| compound | case | theory | remark | result |
|---|---|---|---|---|
| bare Ir(111) | O atom (bonded to C and Ti, and to Ir of the surface; one of 3 alike) of intact adsorbed Ti(OMe)4, coverage 0.98 per nm² | PBEsol ΔSCF on r2SCAN+rVV10 geometries | its lab check passed, but had no case like this | core-level O 1s binding energy (from the Fermi level, calibrated to one measured line) 531.08 eV |
| In(OH)$_2$(H$_2$O)-OSn(OH)$_3$ cluster (model of an In-, Ga-, Zn- or Sn-based oxide such as IGZO or ITO) undergoing In-O bond cleavage by HF in aqueous solution | 3 extra explicit H2O, [etchant] = 1 M, incoming ligand coordinates to the metal first | ωB97M-V/SMD//B3LYP-D4 | this method missed its lab check; a structure keeps a stray imaginary mode; includes the metal's uptake of water; the metal may hold too few waters; forms with a further bridge, which can be much lower, were left out | electronic energy of the product complex relative to the separated reactants -159.3 kJ/mol |
| clean Ge(100)-p(2×2) surface with asymmetric dimers | Al atom (in C2H6Al; bonded to 2 C, and to 2 Ge of the surface) of the adsorbed product of the step AlMe3 → AlMe2* + Me*, at a coverage of 0.78/nm² | PBEsol ΔSCF on r2SCAN+rVV10 geometries | not checked against measurements; the product may have lower forms | core-level Al 2p3/2 binding-energy shift (relative to Al bonded to 3 C in gaseous AlMe3) -2.10 eV |
| amorphous InGaZnO4 with 6.9 OH per nm² | surface Ga atom (bonded to 4 O, and to O of the adsorbate; 2.3 Å below the adsorbate-free surface's top heavy atom) beside the adsorbed product of the step O-SnMe(NMe2)2* + H2O → O-SnMe(NMe2)(OH)* + HNMe2 (earlier: SnMe(NMe2)3 binds at O-H and loses NMe2 as HNMe2), coverage 0.86 per nm² | HSE06 ΔSCF on r2SCAN+rVV10 geometries | its lab check passed, but had no case like this; one small patch, and a learned potential made the glass; the surface is metastable, as it has a lower form; its calibration, in a metal, may not carry over; the product may have lower forms | core-level Ga 2p3/2 binding energy (from the vacuum level of the adsorbate-free surface, calibrated to one measured line) 1122.40 eV |